Computed values

compound & symmetry & measured & method & result \\
\hline
Pt6Cu5Sn & Cmmm, orthorhombic & - & r2SCAN & formation energy from the elements -0.3 eV per atom \\
Ag2ZnAlS4 & I-4, tetragonal & - & r2SCAN & plasma frequency ω_p 1.83 eV; v_F,rms 1.85 ×10⁵ m/s; electrical resistivity times electron MFP 29.5 ×10⁻¹⁶ Ω m²; plasma frequency along the direction where it is lowest 1.64 eV; highest plasma frequency ω_p in any direction 1.92 eV; resistivity × MFP along the best axis 25.9 ×10⁻¹⁶ Ω m² \\
Zn2TaN3 & Cmc21 & - & r2SCAN & energy spacing of the two uppermost valence bands 0.17 eV \\
La3Ga5GeO14 & P321 & - & r2SCAN shifted to the HSE06 gap & n(E ⊥ c) at 589 nm 1.91; refractive index along the c axis at 589 nm 1.92 \\
Rb2Mn2US6 & C2/m & - & r2SCAN+rVV10 & saturation magnetisation μ_0M_s 0.41 T; spin polarization at E_F 100 % \\
Ti2Ta4W3 & P-3m1, trigonal & - & r2SCAN & formation energy from the elements 0.0 eV per atom \\
Ni5Ir3 & Cmmm, orthorhombic & - & r2SCAN & magnetic moment per atom 0.3 μB/atom \\
C16H13BN2 & P21, monoclinic & - & r2SCAN+rVV10 & energy spacing of the two uppermost valence bands 0.00 eV \\
Li3Fe2GaO6 & P-3m1, trigonal & - & HSE06 & calculated band gap E_g 2.8 eV \\
FeGe(BO3)2 & P-1, triclinic & - & r2SCAN+U & elastic stiffness constant C24 26.4 GPa; elastic stiffness constant C25 -12.8 GPa; elastic stiffness constant C26 12.2 GPa; elastic stiffness constant C34 -3.8 GPa; elastic stiffness constant C35 -3.1 GPa; elastic stiffness constant C36 1.9 GPa \\
InGa2I3 & I4/mmm, tetragonal & - & r2SCAN+rVV10 & nearest-neighbour bond length d(Ga–I) 3.17 Å; nearest-neighbour bond length d(In–I) 3.32 Å \\
Ba2AuTe2F2 & P-4m2 & - & r2SCAN+rVV10 & plasma frequency ω_p 2.33 eV; v_F,rms 3.63 ×10⁵ m/s; electrical resistivity times electron MFP 33.8 ×10⁻¹⁶ Ω m²; plasma frequency along the direction where it is lowest 0.42 eV; highest plasma frequency ω_p in any direction 2.84 eV; resistivity × MFP along the best axis 22.8 ×10⁻¹⁶ Ω m² \\
Ca3CoGa3Ge2 & P-62m, hexagonal & - & r2SCAN & cobalt 3d occupation number per atom 7.8; occupied Co 3d band centre relative to E_F -1.86 eV; gallium 4s occupation number per atom 1.3; occupied Ga 4s band centre relative to E_F -6.14 eV; gallium 4p occupation number per atom 2.5; occupied Ga 4p band centre relative to E_F -2.79 eV \\
Pb3Mg3(TeO6)(PO4)2 & P321 & band gap = 4.96 eV (trigonal) & HSE06 & calculated E_g (direct) 4.96 eV; calculated fundamental gap including spin–orbit effects 4.48 eV; calculated lowest direct bandgap including spin-orbit interaction 4.71 eV \\
BaRuAsF & P4/nmm & - & r2SCAN & absolute value of eQV_zz/h at the ruthenium nucleus 35.4 MHz; highest ν_NQR(Ru) 10.6 MHz; main component V_zz of the EFG tensor at As -5.37 ×10²¹ V/m²; EFG asymmetry (As) 0.00; absolute value of eQV_zz/h at the arsenic nucleus 40.4 MHz; highest ν_NQR(As) 20.2 MHz \\
Ca2Mg(PO4)2·2H2O & P-1, triclinic & - & r2SCAN & absolute value of eQV_zz/h at the magnesium nucleus 8.04 MHz; highest ν_NQR(Mg) 2.35 MHz; main component V_zz of the EFG tensor at P -1.85 ×10²¹ V/m²; EFG asymmetry (P) 0.45 \\